Computed values

## BiNaY(001) surface [#139], film 8.3 angstroms in thickness
DFT (PBEsol) results
surface energy γ: 0.21 J/m2

## hafnium carbide (HfC) [#186], (10-10) slab, film 9.8 angstroms in thickness
DFT (PBE) results
remark: doubtful: it includes the strain energy of another functional's geometry
surface energy γ: 1.99 J/m2
lab value: HfC (phase not stated): mean surface energy = 1.825 J/m² (1773 K, multiphase equilibrium)